Computed values

formula  case  theory  remark  result
Ir thermal ALD on Ir(111) with IrH(CO)4 as the precursor and (CH3)2NNH2 as the co-reactant  doses: 10 Pa for 2 s then 100 Pa for 10 s, with 5 s purges  a mean-field microkinetic model on optB88-vdW//rev-vdW-DF2 (worse than guessing on published processes)  this model missed its lab check; the model has no sink for the precursor's carbon, so any that stays limits growth; unlimited, CVD-like growth from an endless supply of gas  net Ir growth per cycle (400 °C) 120000 atoms/nm²
three-step thermal ALD of IrSi (Ir(CH<sub>2</sub>CHCH<sub>2</sub>)(CO)<sub>3</sub>/SiH<sub>4</sub>/H<sub>2</sub>) on the Si termination of IrSi(011) (axis convention b < a < c)  doses: 10 Pa for 2 s then 100 Pa for 10 s then 100 Pa for 10 s, with 5 s purges  a mean-field microkinetic model on rev-vdW-DF2 (worse than guessing on published processes)  this model missed its lab check; growth from the precursor alone may be false; the model has no sink for the precursor's carbon, so any that stays limits growth; unlimited, CVD-like growth from an endless supply of gas, off the film's composition, with solid C favoured  net Ir growth per cycle (300 °C) 8.8 atoms/nm²; net Si growth per cycle (300 °C) 15 atoms/nm²; net Ir growth per cycle (400 °C) 600 atoms/nm²; net Si growth per cycle (400 °C) 1000 atoms/nm²